Computed values

MACE-MPA-0 (machine-learned potential) predicts that the (11-20) face of rhombohedral HgCd₂O₃ (space group R-3m, rhombohedral) (film thickness 5.1 Å) has a surface energy of 0.6 J/m2. DFT (LDA) gives the (101) face of tetragonal NaPoSe₂ (space group I4₁/amd, tetragonal) (film thickness 5.3 Å) (remark: doubtful: it includes the strain energy of another functional's geometry) a surface energy of 0.4 J/m2. hybrid DFT (HSE06) predicts that the (100) face of tetragonal HgTl₂SiSe₄ (space group I-42m, tetragonal) (film thickness 11.9 Å) has a calculated band gap of 1.6 eV. DFT (r2SCAN) predicts that a neutral missing Ni atom in tetragonal Ni₂RuSc₅ (space group I4/mcm, tetragonal) (32-atom supercell, referenced to the pure elements) has a formation energy of 1.2 eV. vdW-DF2 gives monoclinic In₃Zn₈Ca₃ (space group C2/m, monoclinic) a density of states within about 0.4 eV of the Fermi level of 0.408 states/eV per atom. r2SCAN+D4 gives a neutral missing As atom (site 1 of 2) in orthorhombic K₂As₃ (space group Fmmm, orthorhombic) (30-atom simulation cell, K-rich chemical potentials) a formation energy of 0.3 eV. MS1 predicts that a Zr-on-Ti substitution in tetragonal Al₂AuTi (space group P4/mmm, tetragonal) (12.5% Zr doping) has a density of states within about 0.4 eV of the Fermi level of 0.444 states/eV per atom. DFT (PBEsol) gives a neutral missing Zn atom in tetragonal Zn₂NbTi (space group P4/mmm, tetragonal) (32-atom supercell, referenced to the pure elements) a formation energy of 2.5 eV. r2SCAN+D3(BJ) predicts that a Sb-on-Sn substitution in a sheet of SnO₂ (1 of 12 replaced) (remark: doubtful) has a net spin moment of the cell of 0.500 μB and a largest spin moment on one atom of 0.094 μB. DFT (r2SCAN) gives the (100) face of tetragonal SnCu₈ (space group I4/mmm, tetragonal) (film thickness 7.8 Å) a work function of 4.5 eV. MACE-MPA-0 (machine-learned potential) gives a Si-on-Al substitution in tetragonal Al₂GaInN₄ (space group I-42m, tetragonal) (1 of 8 replaced) a substitution energy of 0.5 eV. DFT (PBEsol) predicts that a Nb-on-Ge substitution in orthorhombic Fr₂GeP₂ (space group Ibam, orthorhombic) (25% Nb doping) has a calculated gap between filled and empty levels of 0.062 eV. DFT (r2SCAN) predicts that an Al-on-Ga substitution (site 2 of 6) in trigonal Ga₃P₂As (space group P3m1, trigonal) (1 of 24 replaced) has a lattice constant a of 3.893 Å, a lattice constant c of 19.26 Å, a mean distance from the doped site to its 4 nearest neighbours of 2.398 Å and a change in volume per atom of 0.059 %. DFT (r2SCAN) gives the (11-20) face of rhombohedral PtCsF₆ (space group R-3m, rhombohedral) (film thickness 4.0 Å) a surface energy of 0.1 J/m2. hybrid DFT (HSE06) gives the (010) face of orthorhombic In₂Mg₅Sr (space group Immm, orthorhombic) (film thickness 13.0 Å) a work function of 3.5 eV. r2SCAN+rVV10 predicts that Ga substituting for Si in LaMn2BSi2 (space group P4/mmm) (1 in 8) has a density of states within about 0.4 eV of the Fermi level of 0.341 states/eV per atom, a spin polarisation near the Fermi level of -5.97 %, a net spin moment of the cell of 21.43 μB and a largest spin moment on one atom of 2.844 μB. PET-OMat-S (machine-learned potential) predicts that tetragonal V₄TiZrGe₄ (space group P4/m, tetragonal) has a formation energy of -0.4 eV/atom. DFT (PBEsol) predicts that the (110) face of tetragonal Ni₃PdFe₂Mn₂ (space group P4/mmm, tetragonal) (film thickness 9.3 Å) has a density of states within about 0.2 eV of the Fermi level of 0.770 states/eV per atom, a spin polarisation near the Fermi level of -40.12 % and a largest spin moment on one atom of 3.848 μB. DD-r2SCANH gives N substituting for S (site 2 of 2) in Al2S2ClBr (space group Cm) (1 in 12) (remark: doubtful) a calculated widest gap near the Fermi level of 3.082 eV. HSE12 predicts that the (110) face of tetragonal Al₄Pd₃Mn (space group P4/mmm, tetragonal) (film thickness 6.3 Å) has a calculated band gap of 0.0 eV. DFT (PBEsol) gives a thin (110)-oriented layer of IrMnCrSi (≈8 Å thick, Cr → V substitution at the outermost Cr sites) (remark: doubtful) a work function of 4.7 eV. DFT (LDA) predicts that the (100) face of orthorhombic InNi₂Te (space group Pbcm, orthorhombic) (film thickness 7.9 Å) (remark: doubtful) has a density of states within about 0.2 eV of the Fermi level of 0.686 states/eV per atom. r2SCAN+SOC predicts that AuCuSn2 (space group P3m1) has a density of states within about 0.4 eV of the Fermi level of 0.329 states/eV per atom. N12 predicts that a Co-on-Ru substitution in cubic Ru₄YLa (space group F-43m, cubic) (1 of 16 replaced) has a density of states within about 0.4 eV of the Fermi level of 1.381 states/eV per atom, a spin polarisation near the Fermi level of -2.69 % and a largest spin moment on one atom of 0.480 μB.